Compound	Symmetry	System	measured	Functional	Remark	Result
MgCu2	Fd-3m	-	-	DFT (r2SCAN)	-	net magnetization 0.00 Bohr magnetons per atom
Ga₄PbGe₃Sb₄O₂₄	Pmm2	temperature: 300, bands: hse06, carriers: electrons, doping: 19	-	strained cells' stresses (r2SCAN)	-	AMSET input longitudinal modulus 362 GPa
PtMgLi	Cmcm	-	-	DFT (PBEsol)	-	ΔH_f -0.61 eV atom⁻¹
Cs3VTe4	Cmc21	-	-	hybrid DFT (HSE06)	-	calculated E_g^dir 1.73 eV; calculated electronic band gap E_g with SOC included 1.58 eV
BeMgTe₂	I4̄2d	(103)-oriented surface	-	r2SCAN+rVV10	-	γ_surf 0.61 J/m^2
GaLiSb₄	F222	-	-	an independent-particle absorption spectrum (r2SCAN+rVV10, shifted to G0W0's gap)	-	calculated optical absorption edge minus bandgap 0.26 eV; optical anisotropy Δn (589 nm) 2.540; RI at 589 nm 5.61
CuTiF6	P2/c	-	-	derived from displacements and Berry phases for the dielectric response (r2SCAN+U+rVV10)	-	lowest polar phonon frequency 84 cm^-1
WCa₂O₅	P2₁	-	-	r2SCAN+U	-	cell volume per atom 12.9 Å³ per atom
MnY₂O₅	C2/m	-	-	DFT (r2SCAN)	-	cell volume per atom 12.8 Å³ per atom
IrRh₈Ru₂V	P4/mmm	-	-	DFT (r2SCAN)	-	resistivity scaling figure of merit ρ_0 × λ 6.8 10⁻¹⁶ Ω m²; ρλ along the best axis 5.8 10⁻¹⁶ Ω m²; worst-axis ρλ product 10.5 10⁻¹⁶ Ω m²; degree of current spin polarization (negative when minority-spin dominated) 0.00 %
Sc₇LuO₄	R3m	-	-	DFT (r2SCAN)	-	calculated density 4.84 g/cm³; formation energy ΔE_cp relative to the most competing phases 112 meV per atom; E_coh per atom 5.69 eV atom⁻¹; total DOS at the Fermi energy 0.40 per eV per atom
Sn₂SbAs	R3̄m	-	-	DFT (r2SCAN)	-	rigidity modulus 36 GPa; modulus of elasticity in tension 92 GPa
kesterite ZnCu₂SiSe₄	-	-	-	DFT (r2SCAN)	-	ΔH_f -0.49 eV atom⁻¹
NaGeN	P6₃mc	(0001)-oriented surface	-	DFT (r2SCAN)	may be polar	γ_surf 0.87 J/m^2
Ca₂NaSbO	P4/mmm	(101)-oriented surface	-	r2SCAN+rVV10	may be polar	γ_surf 1.54 J/m^2
Hg₃MgAs₁₆	P2₁	-	-	hybrid DFT (HSE06)	-	calculated E_g^dir 0.98 eV
NdCs₃Sb₂O₆	P3̄m1	-	-	DFT (r2SCAN)	-	cell volume per atom 23.1 Å³ per atom
La₂Pb₆Ca₇Ge₆Si₃O₃₄	Pm	-	-	DD-RSH-CAM with r2SCAN's spin-orbit coupling	-	calculated VBM–CBM gap 5.22 eV
FeMn₄S₅	C2/m	-	-	DFT (r2SCAN)	-	calculated density 4.01 g/cm³; formation energy ΔE_cp relative to the most competing phases 119 meV per atom; E_coh per atom 4.12 eV atom⁻¹; total DOS at the Fermi energy 0.41 per eV per atom
HfMgH₄	R3m	-	-	DFT (r2SCAN)	-	calculated density 6.67 g/cm³; formation energy ΔE_cp relative to the most competing phases 19 meV per atom; E_coh per atom 3.33 eV atom⁻¹; total DOS at the Fermi energy 0.09 per eV per atom
InCd₂AsS₂	Cmc2₁	(310)-oriented surface	-	r2SCAN+rVV10	-	γ_surf 0.53 J/m^2
Al₂Zr₃	P4₂/mnm	-	-	anisotropic Eliashberg theory in PBEsol	-	anisotropic Eliashberg T_c 7.9 K
AlYSi	P6₃/mmc	(112̄0)-oriented surface	-	DFT (r2SCAN)	-	γ_surf 1.10 J/m^2
TaHfC₂	R3̄m	-	Ta0.5Hf0.5C (alloy, rock salt, Fm-3m): density 13.6 g/cm³ (X-ray diffraction)	DFT (r2SCAN)	-	calculated density 13.58 g/cm³; formation energy ΔE_cp relative to the most competing phases -14 meV per atom; E_coh per atom 8.32 eV atom⁻¹; total DOS at the Fermi energy 0.27 per eV per atom
TlBaLaSi3O9	P-1	-	-	hybrid DFT (HSE06)	-	calculated E_g^dir 4.94 eV; calculated electronic band gap E_g with SOC included 4.71 eV
Pd₂Zr₄N	Fd3̄m	(100)-oriented surface	-	DFT (r2SCAN)	-	γ_surf 2.06 J/m^2
ZrBi₂O₄F₂	P2₁/c	-	-	hybrid DFT (HSE06)	-	ΔH_f -2.35 eV atom⁻¹
NbTi₄C₃N₂	R3̄m	spin-orbit: if heavy	-	anisotropic Eliashberg theory in r2SCAN	-	superconducting transition temperature from anisotropic Eliashberg theory in r2SCAN, including any correction for spin-orbit coupling 1.9 K
GeV₂O₆	P1̄	-	-	hybrid DFT (HSE06)	without scattering by spins	κ_L along a at 300 K (HSE06, BTE) 18.82 W/mK; κ_L along b at 300 K (BTE, HSE06) 9.02 W/mK; phonon thermal conductivity along c at 300 K from Boltzmann transport calculations with the HSE06 hybrid functional 10.63 W/mK; orientation-averaged phonon thermal conductivity at 300 K excluding phonon-isotope scattering (BTE with the HSE06 hybrid functional) 12.84 W/mK; phonon thermal conductivity in the direction of highest conductivity at 300 K from HSE06 Boltzmann transport calculations 19.21 W/mK
Ga₄CoN₅	P3m1	-	-	DFT (r2SCAN)	-	calculated density 6.03 g/cm³; formation energy ΔE_cp relative to the most competing phases 96 meV per atom; E_coh per atom 4.43 eV atom⁻¹
W₂BaCs₂O₈	R3̄m	-	-	hybrid DFT (HSE06)	-	calculated E_g^dir 6.51 eV; calculated electronic band gap E_g with SOC included 6.51 eV
TaRb₂CsTe₄	Pnma	-	-	r2SCAN+rVV10	-	net magnetization 0.00 Bohr magnetons per atom